Simulation summary

Task: estimate the r²SCAN+rVV10 result for Ag5Cl7 [P-1].
Answer: plasma frequency 1.94 eV, v$_{F}$,rms 3.17 ×10⁵ m/s, ρ$_{0λ}$ product 43.9 ×10⁻¹⁶ Ω m², ω$_{p}$,min 0.20 eV, largest principal value of ω$_{p}$ 3.08 eV and resistivity–mean free path product along the best axis 18.3 ×10⁻¹⁶ Ω m²

Task: estimate the r2SCAN result for Ta2NbCr [P4/mmm].
Answer: plasma frequency 6.27 eV, v$_{F}$,rms 4.72 ×10⁵ m/s, ρ$_{0λ}$ product 6.36 ×10⁻¹⁶ Ω m², ω$_{p}$,min 4.39 eV, largest principal value of ω$_{p}$ 7.02 eV and resistivity–mean free path product along the best axis 5.09 ×10⁻¹⁶ Ω m²